crystal & space group & method & magnetic moment [μ_B/atom] \\
\hline
hexagonal V$_2$CS & P6$_3$/mmc & r2SCAN & 0.00 \\
monoclinic TlMn$_2$InBr$_8$ & C2/m & r2SCAN+U+rVV10 & 0.00 \\
tetragonal CuRuO$_4$ & I4$_1$/a & r2SCAN+U+rVV10 & 0.00 \\
Nb3Co4B7 & Cmcm & r2SCAN & 0.09 \\
tetragonal ordered Ba$_{1.5}$Sr$_{0.5}$AmIrO$_6$ & P$\bar{4}$ & r2SCAN & 0.40 \\
cubic Sc$_4$Fe$_7$Ge$_6$ & Im$\bar{3}$m & r2SCAN & 0.49 \\
trigonal NaRhTeO$_6$ & P$\bar{3}$1c & r2SCAN & 0.22 \\
monoclinic Co$_4$Sn$_5$ & P2$_1$/m & r2SCAN & 0.00 \\
PbNi2ScO6 & R3 & r2SCAN+U & 0.30 \\
monoclinic MnCu$_8$Ga$_2$ & C2/m & r2SCAN & 0.00 \\
triclinic PdInF$_6$ & P$\bar{1}$ & r2SCAN & 0.00 \\
orthorhombic TaFeB$_3$ & Cmcm & r2SCAN & 0.00 \\